First-principles data

[r2SCAN+rVV10] TlIn26P27 [F-43m]: mass density = 4.85 g/cc, E_compound − E_competing phases = 8 meV atom⁻¹, crystal binding energy relative to isolated atoms = 3.42 eV atom⁻¹
[HSEsol] Li24RuNb7O28 [#1]: mass density = 4.01 g/cc, E_compound − E_competing phases = 111 meV atom⁻¹
[r2SCAN meta-GGA] MgSi [#63]: mass density = 2.34 g/cc, E_compound − E_competing phases = 144 meV atom⁻¹, crystal binding energy relative to isolated atoms = 3.20 eV atom⁻¹, total DOS at the Fermi energy = 0.31 per eV per atom
[r2SCAN meta-GGA] DyTiO3Cl [C2/m]: mass density = 5.47 g/cc, E_compound − E_competing phases = -21 meV atom⁻¹
[r2SCAN meta-GGA] NaVTeO6 [P-31c]: mass density = 4.34 g/cc, E_compound − E_competing phases = 39 meV atom⁻¹, crystal binding energy relative to isolated atoms = 4.56 eV atom⁻¹
[r2SCAN+rVV10] colquiriite-type LiSAF: mass density = 3.48 g/cc, E_compound − E_competing phases = 7 meV atom⁻¹, crystal binding energy relative to isolated atoms = 5.30 eV atom⁻¹ [expt.: density = 3.45 g/cm³ (trigonal, 300 K)]
[r2SCAN+rVV10] rock-salt TiN [Fm-3m]: mass density = 5.45 g/cc, E_compound − E_competing phases = -73 meV atom⁻¹, crystal binding energy relative to isolated atoms = 6.88 eV atom⁻¹, total DOS at the Fermi energy = 0.40 per eV per atom [expt.: density = 5.43 g/cm³ (face-centred cubic), cohesive energy = 6.63 eV per atom (cubic, atomization energy from thermochemical data at 298 K)]
[r2SCAN+rVV10] BaSrHfSnO6 [#216]: mass density = 7.39 g/cc, E_compound − E_competing phases = 20 meV atom⁻¹, crystal binding energy relative to isolated atoms = 6.27 eV atom⁻¹
[r2SCAN meta-GGA] Ba3ZnO4 [#62]: mass density = 5.69 g/cc, E_compound − E_competing phases = 100 meV atom⁻¹, crystal binding energy relative to isolated atoms = 4.80 eV atom⁻¹
[r2SCAN meta-GGA] double perovskite strontium gadolinium tantalate: mass density = 7.05 g/cc, E_compound − E_competing phases = -31 meV atom⁻¹, crystal binding energy relative to isolated atoms = 6.68 eV atom⁻¹
[r2SCAN+D4] Pt3VC32S16F48 [#2]: mass density = 2.82 g/cc, E_compound − E_competing phases = 210 meV atom⁻¹
[r2SCAN+rVV10] lithium cadmium borate (LiCdBO3) [#2]: mass density = 4.57 g/cc, E_compound − E_competing phases = 2 meV atom⁻¹, crystal binding energy relative to isolated atoms = 5.14 eV atom⁻¹ [expt.: density = 4.5 g/cm³ (α, triclinic)]
[r2SCAN meta-GGA] TiNb5C5 [#12]: mass density = 7.26 g/cc, E_compound − E_competing phases = 31 meV atom⁻¹, crystal binding energy relative to isolated atoms = 7.52 eV atom⁻¹, total DOS at the Fermi energy = 0.33 per eV per atom
[r2SCAN meta-GGA] Mo12CrSi23 [#1]: mass density = 6.37 g/cc, E_compound − E_competing phases = 55 meV atom⁻¹, crystal binding energy relative to isolated atoms = 5.36 eV atom⁻¹, total DOS at the Fermi energy = 0.26 per eV per atom
[r2SCAN+rVV10] BaCu2S2 [#62]: mass density = 5.76 g/cc, E_compound − E_competing phases = -9 meV atom⁻¹, crystal binding energy relative to isolated atoms = 4.46 eV atom⁻¹
[r2SCAN meta-GGA] Ba3Sc2O5F2 [#139]: mass density = 5.39 g/cc, E_compound − E_competing phases = -14 meV atom⁻¹, crystal binding energy relative to isolated atoms = 6.17 eV atom⁻¹
[r2SCAN meta-GGA] wolframite-type magnesium molybdate [#13]: mass density = 4.69 g/cc, crystal binding energy relative to isolated atoms = 5.60 eV atom⁻¹
[r2SCAN meta-GGA] Mg3Ni2Si2 [#57]: mass density = 3.77 g/cc, E_compound − E_competing phases = -8 meV atom⁻¹, crystal binding energy relative to isolated atoms = 3.78 eV atom⁻¹, total DOS at the Fermi energy = 0.26 per eV per atom
[r2SCAN+rVV10] Hg3Cd8TaSe12 [#1]: mass density = 6.32 g/cc, E_compound − E_competing phases = 149 meV atom⁻¹, crystal binding energy relative to isolated atoms = 2.73 eV atom⁻¹, total DOS at the Fermi energy = 0.09 per eV per atom
[r2SCAN+rVV10] Sn4TeS3 [#6]: mass density = 5.40 g/cc, E_compound − E_competing phases = 33 meV atom⁻¹, crystal binding energy relative to isolated atoms = 3.60 eV atom⁻¹
[r2SCAN+rVV10] As4Se3S3 [#26]: mass density = 4.55 g/cc, E_compound − E_competing phases = 59 meV atom⁻¹, crystal binding energy relative to isolated atoms = 3.06 eV atom⁻¹ [expt.: As4Se3S3 (amorphous): density = 3.92 g/cm³]
[r2SCAN meta-GGA] Mg31Ru32SnP32 [#8]: mass density = 6.03 g/cc, E_compound − E_competing phases = 14 meV atom⁻¹, crystal binding energy relative to isolated atoms = 4.49 eV atom⁻¹, total DOS at the Fermi energy = 0.39 per eV per atom
[r2SCAN meta-GGA] Sc6Ni2In [#71]: mass density = 4.52 g/cc, E_compound − E_competing phases = 3 meV atom⁻¹, crystal binding energy relative to isolated atoms = 4.38 eV atom⁻¹, total DOS at the Fermi energy = 0.94 per eV per atom
[r2SCAN meta-GGA] LuCoAl [#38]: mass density = 8.64 g/cc, E_compound − E_competing phases = 32 meV atom⁻¹, crystal binding energy relative to isolated atoms = 4.61 eV atom⁻¹, total DOS at the Fermi energy = 0.55 per eV per atom
[r2SCAN meta-GGA] mu-phase Ta7Fe6: mass density = 13.80 g/cc, E_compound − E_competing phases = -6 meV atom⁻¹, crystal binding energy relative to isolated atoms = 6.53 eV atom⁻¹, total DOS at the Fermi energy = 0.72 per eV per atom
[r2SCAN+U] Ba3Fe3NbSi2O14 [P321]: mass density = 4.73 g/cc, E_compound − E_competing phases = 3 meV atom⁻¹
[DFT (PBEsol)] Zr2TaC3 [#139]: mass density = 9.17 g/cc, E_compound − E_competing phases = 27 meV atom⁻¹, total DOS at the Fermi energy = 0.24 per eV per atom
[r2SCAN+rVV10] KLiS [#129]: mass density = 2.04 g/cc, E_compound − E_competing phases = -51 meV atom⁻¹, crystal binding energy relative to isolated atoms = 3.32 eV atom⁻¹
[r2SCAN meta-GGA] Zr6PdPb2 [#189]: mass density = 8.70 g/cc, E_compound − E_competing phases = 9 meV atom⁻¹, crystal binding energy relative to isolated atoms = 5.24 eV atom⁻¹, total DOS at the Fermi energy = 0.78 per eV per atom
[r2SCAN+rVV10] Sc4AlN3 [#194]: mass density = 3.78 g/cc, E_compound − E_competing phases = 39 meV atom⁻¹, crystal binding energy relative to isolated atoms = 6.16 eV atom⁻¹, total DOS at the Fermi energy = 0.25 per eV per atom
[r2SCANh] Ba24Ge7MoO40 [#119]: mass density = 6.04 g/cc, E_compound − E_competing phases = 20 meV atom⁻¹
[r2SCAN meta-GGA] Sc2AgTe [#63]: mass density = 5.82 g/cc, E_compound − E_competing phases = 74 meV atom⁻¹, crystal binding energy relative to isolated atoms = 4.02 eV atom⁻¹, total DOS at the Fermi energy = 0.62 per eV per atom